Calculated properties

crystal & space group & method & frequency of the highest polar LO mode [cm⁻¹] & experiment \\
\hline
B1 TlCl & - & r²SCAN and r²SCAN+rVV10 & 168 & TlCl (Pm-3m): zone-centre LO phonon = 158 cm⁻¹ (infrared reflectivity oscillator fit) \\
EuTiO$_{3}$Cl & C2/m, monoclinic & r²SCAN and HSE06 & 796 & - \\